| compound | space group | system | functional | remark | result |
|---|---|---|---|---|---|
| rutile polymorph of TiO₂ | - | (100) film clamped to the lattice of SnO2, space group Pnn2 | DD-PBE0 on r²SCAN+rVV10 geometries | not checked against measurements | theoretical band gap Eg 3.45 eV |
| BBr3 adsorbed on α-cristobalite SiO2(101) with 4.9 single silanols per nm² | - | coverage 0.61 per nm², intact | RPBE-D3//r²SCAN+rVV10 | the same calculation in r2SCAN+rVV10 missed its lab check | adsorption energy E_ads (negative = exothermic) -0.53 eV |
| near-interfacial V_In defect with one H atom added, a-HfO₂ on a-In₂O₃ | - | depth in a-In₂O₃ = 3.0 Å, relative to interface 1 | DFT-HSE06 | one site in one model; a broken-symmetry spin state; its depth differs with its charge | total spin moment in charge state +3 1 μ_B; nearest-neighbor distance of the H atom, to O, charge state +3 0.967 angstrom; intrinsic atomic orbital (IAO) partial charge of H in charge state +3 0.37 e; largest atomic Hirshfeld spin population, on O, charge state +3 0.95 μ_B |
| CoSi₂ | Fm3̄m | Coᵢ | DFT-r2SCAN | this method missed its lab check on diffusion in compounds | migration barrier 2.65 eV; Ea of diffusion including the defect formation energy, stoichiometric compound at 300 °C 3.28 eV |